crystal & space group & system & functional & result \\
\hline
ordered Sn$_{0.125}$Si$_{0.875}$ & #38 & biaxially strained by +2% in the (001) plane & GW (G0W0@PBEsol) & calculated direct band gap 0.633 eV \\
GeHScSr & #187 & - & PET-OMat-S+D3(BJ) (machine-learned potential) & Voigt–Reuss–Hill shear modulus 29.81 GPa; E$_{Hill}$ 75.56 GPa; ν (Hill average) 0.267; longitudinal wave speed c$_{L}$ in a polycrystal 4.708 km s⁻¹; polycrystalline transverse sound velocity 2.654 km s⁻¹; Debye temperature from elastic wave velocities 322.6 K \\